{"formula": "shorted metal/Al0.67Sc0.33N/metal structure ((0001)-oriented wurtzite film, Ru(0001) electrodes)", "case": "8 cation planes thick, ordered alloy with zigzag chains of the rarer cation, hcp Ru strained to fit the film, abrupt single-domain model, polarized from bottom to top, with one N moved from the film's outermost layer into the electrode at the bottom interface, one per 83 Å², neutral cell", "xc": "PBEsol with a finer k-mesh on r2SCAN+rVV10 geometries", "remark": "not checked against measurements", "energy to move that N into the electrode [eV]": 2.76}